Simulation summary

According to RPBE//rev-vdW-DF2, SiH4* → SiH3* + H* on Cl-precovered, Si-terminated TaSi2(10-12) (9.2 Cl/nm²) (simulation cell of 1.53 nm² in the surface plane) (remark: the layer has a lower arrangement that the search missed; the surface itself rearranges; the layer rearranges into a higher form than its reference, and a lower one may exist; may include a further rebuilding of the surface; the layer is metastable; it binds differently on the clean surface; the top lies below the separated reactants or products) has a transition-state destabilization relative to the clean surface, both energies referenced to the gas (positive = less stable) of 1.87 eV. According to HSE06 ΔSCF on r2SCAN+rVV10 geometries, a surface Hf atom (bonded to 3 O and 3 F, and to N of the adsorbate; 2.6 Å below the adsorbate-free surface's top heavy atom) beside intact adsorbed HfCp(NMe2)3 on am-HfO2 with a surface F concentration of 6.7 at./nm² (at a coverage of 0.84/nm²) (remark: its lab check passed, but had no case like this; one small patch, and a learned potential made the glass; the surface is metastable, as it has a lower form; its calibration, in a metal, may not carry over; less sure for a transition metal in a compound) has a binding energy E_b of the hafnium 4f7/2 level with respect to the vacuum level of the surface without adsorbates (calibrated to one measured line) of 22.60 eV. According to hybrid DFT (HSE06), the (In_{Ga}–V_{Ga}) defect complex in monoclinic gallium sesquioxide (charge -2, spin 1/2, on the Ga site with 4 O at a mean 1.84 Å and the Ga site with 6 O at a mean 2.00 Å, about Cs symmetry, nucleus: Ga with 4 O at 1.83 to 1.87 Å, 4.29 Å from the atom with the most spin) (remark: the isotropic part lacks core polarization) has a Fermi contact term for ⁶⁹Ga of -4.15 MHz and a Ga-69 dipolar hyperfine constant A_dip (A∥ = A_iso + 2A_dip) of 0.37 MHz. According to r2SCAN+rVV10, the reaction N-TaCl4* + NH2 → N-TaCl3(NH2)* + Cl (ligand's substitution by a radical; following N-H* + TaCl5 → N-TaCl4* + HCl; the grafted Ta is bonded to one N of the surface) on θ-TaN(0001), with a full layer of NH in the places of the next N (0.89 nm² cell) has a d(Ta–N) at the TS (bond formed) of 1.97 angstrom, a TS bond length of the Ta–Cl bond that is cleaved of 3.17 angstrom and a lower bound on the imaginary mode frequency at the first-order saddle point of 103 cm⁻¹. According to r2SCAN on HSE06 geometries, the (Cl_{O}–Sr_{Zr}) defect complex in monoclinic zirconium(IV) oxide (charge -2, spin 1/2, on the O site with 3 Zr at a mean 2.09 Å, about C1 symmetry, nucleus: Zr with 6 O at 2.03 to 2.30 Å and 1 Cl at 2.49 Å, with the most spin) (remark: hardly checked against measurements for such a metal; the orbital term is left out, and may be large; the isotropic part lacks core polarization; in a test radical the isotropic part was over 25% off the all-electron value) has an axial hyperfine parameter b of ⁹¹Zr (defined by A∥ = a + 2b) of 8.18 MHz. According to rev-vdW-DF2 on r2SCAN+rVV10 geometries, the reaction Al-N + NH3 → Al-NH2 + H-N of one molecule with one Al-N bond in Al3O3N (amorphous) (cleavage of one 2.04 Å bond chosen for a low-lying transition state, between an attacked Al bonded to 1 O and 3 N and a leaving N bonded to 4 Al at 107°, 110° and 112° to the cleaved bond) (remark: the same calculation in r2SCAN+rVV10 missed its lab check on reaction energies; a learned potential made the glass; other bonds change too; the search is unsure in glasses with a metal) has an E(product) − E(empty glass) − E(free molecule) of 0.38 eV. According to optB88-vdW//rev-vdW-DF2, the surface reaction HCOOH* → CHOH* + O* over Ru(0001) at a chd coverage of 1.9 per nm² (1.59 nm² cell, chd: 1,3-cyclohexadiene) (remark: the same calculation in rev-vdW-DF2 missed its lab check on clean surfaces' barriers; the clean surface's cell may differ in width) has a transition-state destabilization relative to the clean surface, both energies referenced to the gas (positive = less stable) of 0.09 eV. At the optB88-vdW//rev-vdW-DF2 level, SiH3N(CH3)2* → SiH2N(CH3)2* + H* on F-precovered, Si-terminated NbSi2(10-12) (16.3 F/nm²) (simulation cell of 1.53 nm² in the surface plane) (remark: the same calculation in rev-vdW-DF2 missed its lab check on clean surfaces' barriers; the layer has a lower arrangement that the search missed; the surface itself rearranges; the layer rearranges into a higher form than its reference, and a lower one may exist; may include a further rebuilding of the surface; it binds differently on the clean surface) shows a transition-state destabilization relative to the clean surface, both energies referenced to the gas (positive = less stable) of 1.82 eV. According to DFT (PBEsol), a Ru_Sc substitutional defect at the Σ3 (112)[1-10] symmetric tilt GB in Al3Sc (L1_2) (solute concentration at the boundary of 1 atom/1.64 nm²) (remark: not checked against measurements) has an energy of the solute at its most stable segregation site minus that on a substitutional site in bulk Al3Sc of -1.40 eV. According to harmonic transition-state theory on optB88-vdW//rev-vdW-DF2, Si3H8* → SiH3SiHSiH3* + H* on Ni-precovered, Si-terminated NiSi2(111) (15.6 Ni/nm²) (simulation cell of 1.15 nm² in the surface plane) (remark: the same calculation in rev-vdW-DF2 missed its lab check on clean surfaces' barriers; an adsorbate has partly split; it may split as it lands; the barrier may be far too high, as the path may not begin at the reactant's lowest pose) has a log₁₀ of the forward rate constant k_f (s⁻¹) at 200 °C of 5.7, a log₁₀ of the forward rate constant k_f (s⁻¹) at 300 °C of 7.0 and a log₁₀ of the forward rate constant k_f (s⁻¹) at 400 °C of 7.9. According to r2SCAN molecular dynamics, the recoil ejection of AlBr from the surface of clean Al(111) surface after addition of 4.8 Br/nm² (kick along the outward normal to the group AlBr as a whole with ligands that it shared with its neighbours, which has 7 Al-Al and 1 Br-Al bonds to the surface and whose Al lies 3.38 Å below the highest atom, 0.83 nm² cell at 0 K) (remark: this method missed its lab check on differences between elements' cohesive energies; it passes close to another atom; the threshold for a recoil of one of its atoms alone could be quite different) has a recoil energy at the ejection threshold of 3.20 eV and a threshold recoil energy normalized to the frozen-atom removal energy of 1.13. According to hybrid DFT (HSE06), N on O's site next to interstitial Cu in alpha-Al2O3 in R-3c (charge +1, spin 1/2, about C1 symmetry, nucleus: O with 4 Al at 1.89 to 2.12 Å and 1 Cu at 2.04 Å, 2.04 Å from the atom with the most spin) has a ¹⁷O HFC principal value A_ii (lowest in magnitude) of -8.31 MHz, an intermediate-magnitude principal value of the ¹⁷O hyperfine tensor of -8.46 MHz, a ¹⁷O principal hyperfine coupling constant (largest in magnitude) of -29.1 MHz and a core contribution to the ¹⁷O Fermi contact term of 4.96 MHz.